Q: What does DFT (r2SCAN) give for CaEu2MoO6 [P21/c]?
A: The occupation n_5d per Eu atom is 0.9, the Eu 5d-band center vs. EF (occupied states) is -4.98 eV, the occupation n_4f per Eu atom is 6.7, the Eu 4f-band center vs. EF (occupied states) is -0.33 eV, the occupation n_4d per Mo atom is 3.5 and the Mo 4d-band center vs. EF (occupied states) is -6.13 eV.

Q: What does DFT (r2SCAN) give for Sc3Zr3RuBi2 [P-62m]?
A: The occupation n_6s per Bi atom is 1.6, the Bi 6s-band center vs. EF (occupied states) is -11.65 eV, the occupation n_6p per Bi atom is 3.7 and the Bi 6p-band center vs. EF (occupied states) is -3.39 eV.

Task: estimate the r2SCAN+rVV10 result for C21H12 [R3c].
Answer: occupation n_2p per C atom 3.0, occupied C 2p band center relative to the valence band maximum -5.53 eV, occupation n_1s per H atom 0.7 and occupied H 1s band center relative to the valence band maximum -5.81 eV

Task: estimate the DFT (r2SCAN) result for V2ZnAl [P4/mmm].
Answer: occupation n_3d per V atom 4.1, V 3d-band center vs. EF (occupied states) -1.85 eV, occupation n_3d per Zn atom 9.9, Zn 3d-band center vs. EF (occupied states) -7.77 eV, occupation n_3p per Al atom 2.8 and Al 3p-band center vs. EF (occupied states) -3.60 eV

Q: What does r2SCAN+rVV10 give for C7H5Cl2O2Re [P2_1/m]?
A: The occupation n_2p per O atom is 4.4, the occupied O 2p band center relative to the valence band maximum is -6.39 eV, the occupation n_3p per Cl atom is 5.4 and the occupied Cl 3p band center relative to the valence band maximum is -2.24 eV.

Task: estimate the r2SCAN+rVV10 result for LaHf4Se8 [R-3m].
Answer: occupation n_5d per La atom 1.9, occupation n_4f per La atom 0.3, La 4f-band center vs. EF (occupied states) -2.54 eV, occupation n_5d per Hf atom 2.8, occupation n_4p per Se atom 4.5 and Se 4p-band center vs. EF (occupied states) -4.16 eV

Task: estimate the DFT (r2SCAN) result for LiH2As3O9 [P2_1/c].
Answer: occupation n_1s per H atom 0.3, occupied H 1s band center relative to the valence band maximum -6.23 eV, occupation n_4s per As atom 0.6, occupied As 4s band center relative to the valence band maximum -9.07 eV, occupation n_4p per As atom 1.2 and occupied As 4p band center relative to the valence band maximum -4.96 eV

Q: What does DFT (r2SCAN) give for SrPt2InSi [P4/nmm]?
A: The occupation n_5d per Pt atom is 9.1, the Pt 5d-band center vs. EF (occupied states) is -3.71 eV, the occupation n_5s per In atom is 1.2, the In 5s-band center vs. EF (occupied states) is -5.83 eV, the occupation n_5p per In atom is 2.2 and the In 5p-band center vs. EF (occupied states) is -3.30 eV.

Q: What does r2SCAN+rVV10 give for In3I2Cl [I4/mmm]?
A: The occupation n_5s per In atom is 1.9, the occupied In 5s band center relative to the valence band maximum is -3.60 eV, the occupation n_5p per In atom is 0.9, the occupation n_5p per I atom is 5.2, the occupied I 5p band center relative to the valence band maximum is -3.11 eV and the occupation n_3p per Cl atom is 5.4.

Q: What does DFT (r2SCAN) give for La2Ir4GeAs3 [P-4m2]?
A: The occupation n_5d per La atom is 2.3, the La 5d-band center vs. EF (occupied states) is -2.96 eV, the occupation n_4f per La atom is 0.2, the La 4f-band center vs. EF (occupied states) is -2.04 eV, the occupation n_5d per Ir atom is 7.9 and the Ir 5d-band center vs. EF (occupied states) is -3.22 eV.

Task: estimate the DFT (r2SCAN) result for LaAgGa [C2/m].
Answer: occupation n_5d per La atom 2.1, La 5d-band center vs. EF (occupied states) -2.04 eV, occupation n_4f per La atom 0.2, La 4f-band center vs. EF (occupied states) -1.53 eV, occupation n_4d per Ag atom 9.7 and Ag 4d-band center vs. EF (occupied states) -5.07 eV

Q: What does DFT (r2SCAN) give for Ta3Ru5 [Pbam]?
A: The occupation n_5d per Ta atom is 3.7, the Ta 5d-band center vs. EF (occupied states) is -3.30 eV, the occupation n_4d per Ru atom is 7.3 and the Ru 4d-band center vs. EF (occupied states) is -2.92 eV.

Task: estimate the DFT (r2SCAN) result for KNaSnF6 [Pna2_1].
Answer: occupation n_2p per F atom 5.7 and occupied F 2p band center relative to the valence band maximum -0.92 eV

Q: What does DFT (r2SCAN) give for Mn6NiRh5 [Immm]?
A: The occupation n_3d per Mn atom is 5.5, the Mn 3d-band center vs. EF (occupied states) is -2.57 eV, the occupation n_3d per Ni atom is 8.8, the Ni 3d-band center vs. EF (occupied states) is -2.19 eV, the occupation n_4d per Rh atom is 8.5 and the Rh 4d-band center vs. EF (occupied states) is -2.59 eV.

Task: estimate the DFT (r2SCAN) result for RhIrIn2 [Fm-3m].
Answer: occupation n_5p per In atom 2.0 and In 5p-band center vs. EF (occupied states) -4.60 eV

Q: What does r2SCAN+rVV10 give for K2NpTe3 [C2/m]?
A: The occupation n_3p per K atom is 6.0, the occupied K 3p band center relative to the valence band maximum is -13.20 eV, the occupation n_6d per Np atom is 2.3, the occupation n_5f per Np atom is 4.0, the occupied Np 5f band center relative to the valence band maximum is -0.67 eV and the occupation n_5s per Te atom is 1.7.

Task: estimate the DFT (r2SCAN) result for GdZn3N3 [P63/mmc].
Answer: occupation n_5d per Gd atom 1.6, occupied Gd 5d band center relative to the valence band maximum -3.49 eV, occupation n_4f per Gd atom 7.1, occupied Gd 4f band center relative to the valence band maximum -3.96 eV, occupation n_3d per Zn atom 10 and occupied Zn 3d band center relative to the valence band maximum -6.55 eV

Q: What does r2SCAN+rVV10 give for K2MnCr2Se6 [C2/m]?
A: The occupation n_3p per K atom is 6.0, the occupied K 3p band center relative to the valence band maximum is -14.37 eV, the occupation n_3d per Mn atom is 5.3, the occupied Mn 3d band center relative to the valence band maximum is -3.60 eV, the occupation n_3d per Cr atom is 4.7 and the occupied Cr 3d band center relative to the valence band maximum is -2.18 eV.

Q: What does DFT (r2SCAN) give for Gd3IrGa2AlGe2 [Amm2]?
A: The occupation n_4s per Ge atom is 1.3, the Ge 4s-band center vs. EF (occupied states) is -8.97 eV, the occupation n_4p per Ge atom is 2.9 and the Ge 4p-band center vs. EF (occupied states) is -2.86 eV.

Task: estimate the DFT (r2SCAN) result for YRhAg2 [I4/mmm].
Answer: occupation n_4d per Y atom 2.2, Y 4d-band center vs. EF (occupied states) -2.43 eV, occupation n_4d per Rh atom 8.6, Rh 4d-band center vs. EF (occupied states) -1.74 eV, occupation n_4d per Ag atom 9.8 and Ag 4d-band center vs. EF (occupied states) -4.87 eV

Task: estimate the r2SCAN+U result for alluaudite-type NaMn3(HPO4)2(PO4).
Answer: occupation n_2p per O atom 5.1 and occupied O 2p band center relative to the valence band maximum -4.46 eV

Q: What does DFT (r2SCAN) give for LiYbNb2O6F [I-4m2]?
A: The occupation n_5d per Yb atom is 0.8, the Yb 5d-band center vs. EF (occupied states) is -6.38 eV, the occupation n_4f per Yb atom is 13.7, the Yb 4f-band center vs. EF (occupied states) is -0.44 eV, the occupation n_4d per Nb atom is 2.6 and the Nb 4d-band center vs. EF (occupied states) is -6.65 eV.

Q: What does DFT (r2SCAN) give for ordered Rb1.5K0.5MoO4 [P-3m1]?
A: The occupation n_2p per O atom is 4.9 and the occupied O 2p band center relative to the valence band maximum is -1.21 eV.

Task: estimate the r2SCAN+U result for Ca3Fe2Ga2O10 [Pc].
Answer: occupation n_3d per Fe atom 5.6, occupied Fe 3d band center relative to the valence band maximum -5.56 eV, occupation n_4s per Ga atom 0.5, occupied Ga 4s band center relative to the valence band maximum -5.78 eV, occupation n_4p per Ga atom 0.8 and occupied Ga 4p band center relative to the valence band maximum -3.50 eV